First-principles data

Within HSE12, a (010) film of Ru2Si (about 8 Å thick, with Pd for the outermost Ru) is found to have a work function of 4.63 eV.
Within DFT (r2SCAN), the (010) Y$_{6}$BSe$_{3}$S$_{2}$ surface [C2/m] (11.7 Å film) is found to have a work function of 2.47 eV.
Within PBEsol+SOC, the (10$\bar{1}$0) WNi$_{2}$ surface [P6/mmm] (14.0 Å film) is found to have a work function of 4.90 eV.
the (110) TiAuZn$_{2}$ surface [F$\bar{4}$3m] (4.4 Å film) was studied in DFT (LDA), where its work function equals 4.68 eV.
the (010) ScTeSe surface [Cmcm] (21.7 Å film) was studied in SOGGA, where its work function equals 6.07 eV.
Within hybrid DFT (HSE06), a (100)-oriented film of CaRuCuSi$_{2}$ (about 8 Å thick, with La for the outermost Ca) is found to have a work function of 3.67 eV.
Within HISS, the (100) SrIrNiSb$_{2}$ surface [P4/nmm] (9.1 Å film) is found to have a work function of 4.19 eV.
A (101)-oriented film of Sc$_{2}$Sb (about 7 Å thick, with Cu for the outermost Sc) was studied in DFT (r2SCAN), where its work function equals 4.30 eV.
Within HSE12, the (101) surface of Mg4Y5Zn [P4/mmm] (10.8 Å film) is found to have a work function of 3.20 eV.
The (110) surface of Ca4ZnAl [P4/mmm] (13.0 Å film) was studied in OFR2, where its work function equals 3.02 eV.
Within DFT (r2SCAN), the (100) Au$_{6}$AgIn$_{2}$ surface [P4$_{2}$/mnm] (8.9 Å film) is found to have a work function of 4.51 eV.
The (010) surface of IrSnTe4 [C2/m] (8.2 Å film) was studied in MS-PBEl, where its work function equals 4.65 eV.